DFT results

wurtzite GaN [P63mc], As on N's site next to a vacancy of N, net spin 1 μB at charge 0 and 0 μB at charge -1 by HSE06 (remark: such energies were too low in their lab check) => vertical photoionization energy (electron release from charge -1) 1.11 eV, vertical emission energy if radiative (hole capture at charge -1) 2.10 eV
zinc oxide, vacancy–sodium defect pair (V_O–Na_Zn), total magnetization (μB): 0 for q = +1, 1 for q = 0 by DD-r2SCAN (remark: one charge is never the lowest (negative U); such values missed their lab check) => vertical photoionization energy (electron release from charge 0) 1.80 eV, vertical emission energy if radiative (hole capture at charge 0) 1.55 eV
alpha-Al2O3 [R-3c], In on Al's site, net spin 1 μB at charge -1 and 0 μB at charge -2 by DD-r2SCAN (remark: one charge is never the lowest (negative U); such values missed their lab check) => vertical photoionization energy (electron release from charge -2) 3.02 eV, vertical emission energy if radiative (hole capture at charge -2) 7.12 eV, vertical photoionization energy (hole release from charge -1) 10.13 eV
anatase TiO2 [I41/amd], Cr on Ti's site, net spin 1 μB at charge +3 and 2 μB at charge +2 by HSE06 (remark: the same atoms are lower as another defect; the spin is unsure; the host also self-traps holes; such energies were too low in their lab check) => vertical photoionization energy (hole release from charge +3) 1.85 eV
m-zirconia, nickel-on-zirconium substitution (Ni_Zr), total magnetization (μB): 2 for q = -2, 1 for q = -3 by r2SCAN (remark: one charge would lose its carrier to a band; such energies were too low in their lab check) => vertical photoionization energy (electron release from charge -3) 1.41 eV
zinc-blende GaAs [F-43m], Zn on Ga's site next to a vacancy of Ga, net spin 0 μB at charge -2 and 1 μB at charge -3 by DD-r2SCAN (remark: the same atoms are lower as another defect; the spin is unsure; a lower electronic state was found; the pair isn't bound at some charges; such values missed their lab check) => vertical photoionization energy (electron release from charge -3) 0.85 eV, vertical emission energy if radiative (hole capture at charge -3) 0.50 eV
c-indium oxide, magnesium-on-indium substitution (Mg_In), at the In site with 6 O neighbors (average distance 2.19 Å), spin moment 1 μB in the 0 charge state and 0 μB in the -1 charge state, with the -1 charge state in a metastable structure by r2SCAN (remark: the same atoms are lower as another defect; the host also self-traps holes; such energies were too low in their lab check) => vertical photoionization energy (hole release from charge 0) 1.15 eV
antiferrodistortive strontium titanate, osmium-on-titanium substitution (Os_Ti), total magnetization (μB): 1 for q = -1, 0 for q = -2 by HISS (remark: depends on the cell's size; may include a distortion of the host itself; such values missed their lab check) => vertical photoionization energy (electron release from charge -2) 0.90 eV, vertical emission energy if radiative (hole capture at charge -2) 3.16 eV
magnesium oxide, boron-on-magnesium substitution (B_Mg), total magnetization (μB): 0 for q = +1, 1 for q = 0 by DD-r2SCAN (remark: such values missed their lab check) => vertical photoionization energy (electron release from charge 0) 4.05 eV, vertical emission energy if radiative (hole capture at charge 0) 4.57 eV
HZO [No. 7], vacancy–vacancy defect pair (V_Zr–V_O), O site, 1 Hf + 2 Zr neighbours at a mean 2.11 Å, net moment 0 μB at charge -2 and 1 μB at charge -3 by HISS (remark: such values missed their lab check) => vertical photoionization energy (electron release from charge -3) 2.07 eV
cubic yttrium oxide [No. 206], hafnium-on-yttrium substitution (Hf_Y), at the Y site with 6 O neighbors (average distance 2.28 Å), spin moment 0 μB in the +1 charge state and 1 μB in the 0 charge state, with the +1 charge state in a metastable structure by DD-r2SCAN (remark: such values missed their lab check) => vertical photoionization energy (electron release from charge 0) 2.32 eV
wurtzite beryllium oxide [No. 186], fluorine-on-oxygen substitution (F_O), total magnetization (μB): 1 for q = 0, 0 for q = -1 by HSE06 (remark: one charge is never the lowest (negative U); such energies were too low in their lab check) => vertical photoionization energy (electron release from charge -1) 4.67 eV, vertical emission energy if radiative (hole capture at charge -1) 4.89 eV
m-hafnium oxide, vacancy–tungsten defect pair (V_O–W_Hf), O site type: 3 × Hf at mean 2.08 Å, spin polarization 3 μB at q = -1 and 2 μB at q = -2 by HSE06 (remark: the spin is unsure; such energies were too low in their lab check) => vertical photoionization energy (electron release from charge -2) 1.82 eV
4H-silicon carbide, vacancy–aluminum defect pair (V_C–Al_Si), hexagonal (h) Si site and quasicubic (k) C site, spin moment 0 μB (q = -1) and 1 μB (q = -2), metastable at q = -1 by r2SCAN (remark: the spin is unsure; a lower electronic state was found; such energies were too low in their lab check) => vertical photoionization energy (electron release from charge -2) 0.56 eV, vertical emission energy if radiative (hole capture at charge -2) 2.04 eV
rutile tin dioxide, vacancy on the tin sublattice (V_Sn), total magnetization (μB): 1 for q = -3, 0 for q = -4 by HSE06 (remark: an unsure charge correction; such energies were too low in their lab check) => vertical photoionization energy (electron release from charge -4) 1.36 eV, vertical emission energy if radiative (hole capture at charge -4) 1.50 eV